DFT results

When RhTa5 [Cmmm, #65] is calculated with HSE06, the DOS near E_F (about ±0.2 eV) is 0.523 states/eV per atom.
When CsKAu2Cl8 [C2] (+3% shear strain between [010] and [001]) is calculated with HSE06, the theoretical smallest valence-to-conduction band gap at the same k-point is 3.366 eV, the ΔE vs. the undeformed cell is 0.499 meV/atom and the σ_shear is 0.164 GPa.
We ran PBEsol+DMFT on LaFeO3 [Imma] (+0.8% biaxial strain in the (001) plane) and found that its max. long-lived d moment (PM state) is 4.647 μB and its maximum equal-time d-shell moment is 4.678 μB.
We ran rev-vdW-DF2 on FeRuSrO6 [P-31m, #162] (remark: not the ground state; doubtful: it includes the strain energy of another functional's geometry) and found that its configurational energy (P312 ordering taken as zero) is -14.57 meV/atom.
We ran r²SCAN on Ni6Co2FeMn3 [Pmm2, #25] (fixed Mn3FePt2Ni6 cell) and found that its DOS near E_F (about ±0.4 eV) is 0.577 states/eV per atom, its degree of spin polarisation around E_F is -48.63 % and its maximum local spin moment is 3.771 μB.
We ran SevenNet-0+D3(BJ) (machine-learned potential) on CdGeCl6 [R-3, #148] and found that its bulk elastic modulus is 30 GPa.
We ran SevenNet-l3i5 (machine-learned potential) on NbFeBiSrO6 [R3, #146] (under biaxial strain of -2.25% in the (0001) plane) and found that its ΔE vs. the undeformed cell is 9.076 meV/atom and its average in-plane stress (tensile positive) is -4.684 GPa.
When AlCuCo2 [P4/mmm, #123] is calculated with r²SCAN (remark: doubtful), the polycrystalline shear modulus in the Voigt-Reuss-Hill approximation is 50.35 GPa, the E_VRH is 137.5 GPa, the elastic stiffness c11 is 345.9 GPa, the elastic stiffness c12 is 17.38 GPa, the elastic stiffness c13 is 145.5 GPa and the elastic stiffness c33 is 220.3 GPa.
When GaCo6Fe5 [Cmmm, #65] (strained +2.25% in shear between [001] and [010]) is calculated with PBEsol+DMFT, the theoretical bandgap is 0.00 eV.
When FeBi2F8 [C2/m] (+1.5% biaxial strain in the (001) plane, other dimensions held) is calculated with PBEsol, the maximum local spin moment is 3.436 μB, the ΔE vs. the undeformed cell is 3.452 meV/atom and the average in-plane stress (tensile positive) is 2.452 GPa.
When BaIn2O4 [P21/m] (-1.6% biaxial strain in the (100) plane) is calculated with SevenNet-0 (machine-learned potential), the ΔE vs. the undeformed cell is 4.796 meV/atom and the average in-plane stress (tensile positive) is -3.016 GPa.
When CoPdHf [I4mm, #107] is calculated with r²SCAN+rVV10, the cell volume per atom is 15.5 Å³/atom.
We ran r²SCAN on SnCo4Nb8Sb3 [Cm, #8] and found that its cell volume per atom is 17.6 Å³/atom.
We ran SevenNet-l3i5 (machine-learned potential) on Pd7Ge3Si [P-6m2] and found that its cell volume per atom is 15.8 Å³/atom.
When Ni4PtPd2Fe [Pmmm, #47] (fixed FeCo2PtNi4 cell) is calculated with HISS, the theoretical bandgap is 0.00 eV.
When CuPt4Ni3 [P4/mmm, #123] (uniaxial [001] strain of +1%) is calculated with PET-OMat-S (machine-learned potential), the ΔE vs. the undeformed cell is 0.568 meV/atom and the longitudinal stress in uniaxial tension (+) or compression (−) is 1.327 GPa.
We ran PBEsol on NaIF [I4/mmm, #139] (remark: doubtful: the gap is so narrow that the bands may be crossed or inverted) and found that its theoretical bandgap is 0.13 eV.
When RhKSe2 [R-3m, #166] (uniaxial [0001] strain of +1%) is calculated with HSE06, the cell volume per atom is 22.9 Å³/atom.
We ran LC-ωPBE on Ga6As3P2Sb [Cm, #8] (uniaxial ε_[001] = +3%, ε_⊥ = 0) and found that its onset of the high-absorption region (α ≥ 10/μm) is 6.020 eV, its reflectivity R(λ = 589 nm) is 19.48 %, its refractive index at 589 nm is 2.580, its extinction coefficient κ (λ = 589 nm) is 0.000, its refractive index at 193 nm is 4.055 and its extinction coefficient κ (λ = 193 nm) is 0.517.
We ran PET-OMat-S (machine-learned potential) on Ni2Mg [Pnma, #62] (remark: without LO-TO splitting) and found that its highest Γ-point phonon frequency is 353 cm-1.
We ran r²SCAN on Mn3Cr5Fe3Si5 [R3m] (+1.5% biaxial strain in the (0001) plane) (remark: doubtful) and found that its length of lattice vector a is 8.233 Å, its c-axis length is 10.04 Å, its ρ_calc is 6.196 g cm⁻³, its ⟨d_NN⟩ is 2.460 Å, its distance from silicon to the closest atom in its first coordination shell is 2.394 Å and its d_max from Si to its first coordination shell is 2.964 Å.
When Cu2GeTe3 [Imm2, #44] is calculated with PBEsol, the DOS near E_F (about ±0.2 eV) is 0.173 states/eV per atom and the relative energy vs. the Cc polymorph is -3.58 meV/atom.
We ran WC on Co2PtFeMn2 [P4mm, #99] and found that its theoretical bandgap is 0.00 eV.
We ran PBEsol on Cs2GeClBr5 [I4mm, #107] and found that its ΔE_f is -1.33 eV/atom.